First-principles data

compound  space group  system  theory  remark  work function [eV]
AuPd2Sc3Mg3  -  thin (10-10)-oriented layer, thickness: approx. 12 Å, indexing: ordered cell, substitution: Cd for outermost Mg  GAM  -  3.55
(100)-oriented Ag3W5 surface  Immm  thickness t = 8.3 Å  r²SCAN  -  4.10
(001)-oriented ordered W0.2Mo0.8Ge2 surface  Fmmm  thickness t = 11.7 Å  HSE06  -  4.20
Mo3Zn2N  P4132  (001) surface, 8.4 Å film  r²SCAN  -  4.31
(110)-oriented ZnNiRuSc surface  F-43m  thickness t = 6.4 Å  r²SCAN  -  4.21
(10-11)-oriented Rh6Nb7 surface  R-3m  thickness t = 13.3 Å  GGA-PBEsol  -  4.31
(101)-oriented NbCoGe2 surface  P4/nmm  thickness t = 13.5 Å  GGA-PBEsol  -  4.75
(100)-oriented CuSr2O2ClI surface  I4mm  thickness t = 4.0 Å  GGA-PBEsol  -  5.24
TiTa4Mo5  P4/mmm  (110) surface, 6.8 Å film  r²SCAN  -  4.75
ZrPd2Sb  P63/mmc  (10-10) surface, 7.7 Å film  r²SCAN  -  3.88
(100)-oriented GaCu2La2 surface  Immm  thickness t = 6.4 Å  HSE06  -  3.07
(010)-oriented ordered Ba0.5Sr0.5Ge surface  Pmc21  thickness t = 12.5 Å  v2-sregTM  -  2.57
(100)-oriented SnZnTi2 surface  I4/mmm  thickness t = 4.0 Å  GGA-PBEsol  -  4.07
AuMgSr2  -  thin (110)-oriented layer, thickness: approx. 8 Å, indexing: ordered cell, substitution: Ag for outermost Au  v2-sregTM  -  2.71
(110)-oriented SnPd5 surface  Cmme  thickness t = 9.1 Å  r2SCAN+SOC  -  4.94
(110)-oriented GaZn2Sc3 surface  P4/mmm  thickness t = 7.0 Å  r²SCAN  -  4.01
(10-10)-oriented PtRh2Mn3 surface  P-3m1  thickness t = 11.1 Å  r²SCAN  -  4.28
(10-10)-oriented ZnCu3Ca2 surface  P63/mmc  thickness t = 4.6 Å  GGA-PBEsol  -  2.62
Ni2PtCo3  -  thin (001)-oriented layer, ca. 10 Å thick, outermost cobalt exchanged for copper  HSE06  doubtful: the run may have ended in a false, metastable or unconverged electronic or spin state  4.19
(110)-oriented Al2Ca3Ge4 surface  C2/m  thickness t = 15.4 Å  BLYP  -  2.74
Nb2HfSe6  C2/m  2D sheet, 1-layer  rVV10  -  5.27
(101)-oriented Ni2PdPtFe2 surface  P4/mmm  thickness t = 7.7 Å  HSE06  -  4.41
MoTaSi  -  thin (010)-oriented layer, ~12 Å thick ({100} of the parent tetragonal lattice), outermost Ta replaced by Nb  r²SCAN  -  3.74
(110)-oriented Zn5ScMg4 surface  P4/mmm  thickness t = 6.9 Å  HSE06  doubtful: the cells may differ in a second way, such as a distortion that only some of them made, so their differences needn't come from the stated change  3.97